Computed values

formula; space group; system; method; result
tetragonal LiBe2GaTe4; I-42m, #121; -; HSEsol; magnetic moment 0.00 μB/atom
orthorhombic BaNb3VO6; Pmmm, #47; -; DFT-r2SCAN; volume per atom 12.6 Å³/atom
tetragonal MgP2; I4_122, #98; -; DFT-r2SCAN; volume per atom 21.6 Å³/atom
LaSi3O2; P-3m1; -; DFT-r2SCAN; magnetic moment 0.00 μB/atom
NiFeO3; R-3; -; DFT-r2SCAN; enthalpy of formation -1.34 eV per atom
Cs3PO4; Pnma; -; r2SCAN, of the electrons alone, at long wavelengths; "optical anisotropy Δn 0.011; index of refraction (n) 1.644"
orthorhombic MgAuGa; Pnma, #62; -; DFT-r2SCAN; "bandwidth of hyperbolic dispersion 0.00 eV; C* 5; L* 80; a* 2; b* (yellowness/blueness) -4; minimum plasma frequency over polarization directions 5.60 eV"
monoclinic ordered Na2In0.5Ga1.5BiSb7; Pm, #6; -; r2SCAN+rVV10; magnetic moment 0.00 μB/atom
hexagonal HfBeGe; P-6m2, #187; (11-21) surface plane; DFT-PBEsol; specific surface energy 2.26 J m-2
monoclinic BaMgPt2O6; C2/m, #12; temperature: 300; DFT-HSE06; "κL along the highest-κL direction (BTE, HSE06, 300 K) 18.25 W/mK; isotropic average of κl at 300 K in the absence of isotopic disorder (HSE06 Boltzmann transport calculation) 13.08 W/mK; four-phonon scattering fraction for heat-carrying phonons at 300 K (BTE, HSE06) 5.8 %; cutoff MFP giving half of the total lattice thermal conductivity at 300 K by the BTE with the HSE06 hybrid functional 39.0 nm; a-axis lattice thermal conductivity at 300 K (BTE, HSE06) 18.25 W/mK; κL along b at 300 K (BTE, HSE06) 16.27 W/mK"
trigonal ScTi2N3; P-3m1, #164; -; r2SCAN+DMFT at 600 K with no U on the anions, paramagnetic, from the conductivity under 0.5 eV; effective plasma frequency ωp from the DMFT optical spectral weight below 0.5 eV 5.81 eV
orthorhombic TbVB4; Pbam, #55; -; DFT-PBEsol; resistivity of a square wire of width 8 nm at 300 K 58.5 μΩ·cm
monoclinic BaYAlTiO6; Cm, #8; (110) surface plane; DFT-r2SCAN; specific surface energy 1.20 J m-2
cubic Nb6InSb; Pm-3, #200; (221) surface plane; DFT-r2SCAN; specific surface energy 2.04 J m-2
cubic LiCa2In; Fm-3m, #225; -; DFT-r2SCAN; enthalpy of formation -0.39 eV per atom
monoclinic AgSn2As3; Cc, #9; -; r2SCAN+rVV10, with independent particles; "film k at 193 nm 2.19; refractive index n of the film at 193 nm 1.24; film thickness required to reach an optical density of 3 at 193 nm 51 nm"
CaAl2Si2-type BaMg2As2; P-3m1; -; DFT-r2SCAN; magnetic moment 0.00 μB/atom
alpha-ThSi2-type lanthanum disilicide; -; -; DFT-r2SCAN; "r2SCAN Fermi-surface spread of the superconducting gap Δk, including any spin-orbit correction 22 %; clean-limit λL (r2SCAN, SOC-corrected where applicable) 49 nm; coherence length ξ of the defect-free superconductor from r2SCAN, with any correction for spin-orbit interaction 323 nm; product λ⟨ω²⟩ of EPC constant and mean square phonon frequency in r2SCAN, with any SOC correction 367 meV²; logarithmic moment ω_log of the Eliashberg spectral function at the r2SCAN level, after any spin-orbit correction 19.9 meV"
orthorhombic NiAlSi; Cmce, #64; -; DFT-r2SCAN; enthalpy of formation -0.44 eV per atom
trigonal Pd25Ge9; P-3, #147; -; DFT-r2SCAN; "calculated density 10.88 g cm⁻³; formation energy with respect to competing phases 15 meV per atom; atomization energy per atom 4.48 eV per atom; total density of states (TDOS) at EF 0.38 per eV per atom"
HgCd2ZnSe4; Pmn21; -; r2SCAN+rVV10; enthalpy of formation -0.62 eV per atom
orthorhombic Au2Be3; Cmcm, #63; wavelength: 633, thickness: 10; r2SCAN, from the optical spectrum; free-carrier plasma frequency ωp 7.30 eV
trigonal VMo2; P-3m1, #164; (01-11) surface plane; DFT-r2SCAN; workfunction 4.63 eV
rhombohedral ordered Mg0.9375Cd0.0625Te2; R-3, #148; -; HSEsol; enthalpy of formation -0.70 eV per atom